Simulation summary

r²SCAN gives amorphous Si79B21 oxide (remark: a learned potential made the glass) a DC dielectric constant of 3.70.
r²SCAN predicts that amorphous Ta66Ti19Zr15 oxide (remark: a learned potential made the glass) has a DC dielectric constant of 20.3.
r²SCAN gives amorphous Zn69W19Ge12 oxide (remark: a learned potential made the glass) a DC dielectric constant of 12.0.
r²SCAN predicts that amorphous zinc indium magnesium oxide (Zn0.7In0.2Mg0.1O1.1) (remark: a learned potential made the glass) has a DC dielectric constant of 12.4.
r²SCAN gives amorphous zinc silicon tungsten oxide (Zn0.55Si0.3W0.15O1.6) (remark: a learned potential made the glass) a DC dielectric constant of 9.49.
r²SCAN gives amorphous Hf31.4Lu8.3O30.1N30.1 (remark: a learned potential made the glass) a DC dielectric constant of 22.6.
r²SCAN predicts that amorphous B27.9Ca17.8Al2.4O29N22.8 (remark: a learned potential made the glass) has a DC dielectric constant of 9.44.
r²SCAN predicts that amorphous Si26.8B8.5O61.5N3.2 (remark: a learned potential made the glass) has a DC dielectric constant of 3.96.
r²SCAN predicts that amorphous Ti70Pb30 oxide (remark: a learned potential made the glass) has a DC dielectric constant of 29.7.
r²SCAN gives amorphous titanium germanium lanthanum oxide (Ti0.7Ge0.19La0.11O1.945) (remark: a learned potential made the glass) a DC dielectric constant of 22.6.
r²SCAN predicts that amorphous Si oxide (remark: a learned potential made the glass) has a DC dielectric constant of 3.71.
r²SCAN predicts that amorphous Si34.7O56.8N8.5 (remark: a learned potential made the glass) has a DC dielectric constant of 4.42.
r²SCAN gives amorphous silicon aluminum oxide (Si0.67Al0.33O1.835) (remark: a learned potential made the glass) a DC dielectric constant of 4.54.
r²SCAN gives amorphous zinc tungsten tin indium oxide (Zn0.6W0.2Sn0.11In0.09O1.555) (remark: a learned potential made the glass) a DC dielectric constant of 13.3.
r²SCAN predicts that amorphous Si0.133B0.467C0.4:H (25 at.% H, 1.457 g/cc) (remark: a learned potential made the glass) has a DC dielectric constant of 5.86.
r²SCAN predicts that amorphous B0.466C0.138N0.397:H (42 at.% H, 1.964 g/cc) (remark: a learned potential made the glass) has a DC dielectric constant of 5.44.
r²SCAN gives amorphous B27.8Al15O43.5N13.7 (remark: a learned potential made the glass) a DC dielectric constant of 5.68.
r²SCAN gives amorphous silicon calcium aluminum oxide (Si0.7Ca0.22Al0.08O1.74) (remark: a learned potential made the glass) a DC dielectric constant of 6.26.
r²SCAN predicts that amorphous tantalum lanthanum niobium oxide (Ta0.5La0.28Nb0.22O2.22) (remark: a learned potential made the glass) has a DC dielectric constant of 19.7.
r²SCAN predicts that amorphous zirconium lead titanium oxide (Zr0.51Pb0.29Ti0.2O1.71) (remark: a learned potential made the glass) has a DC dielectric constant of 22.7.
r²SCAN gives amorphous Si51B27Ca22 oxide (remark: a learned potential made the glass) a DC dielectric constant of 5.83.
r²SCAN predicts that amorphous Ge30Te50Se20 (remark: a learned potential made the glass) has a DC dielectric constant of 22.6.
r²SCAN gives amorphous Ga20Si16Ge14S50 (remark: a learned potential made the glass) a DC dielectric constant of 11.9.
r²SCAN gives amorphous Hf25Si13.5O30.8N30.8 (remark: a learned potential made the glass) a DC dielectric constant of 18.5.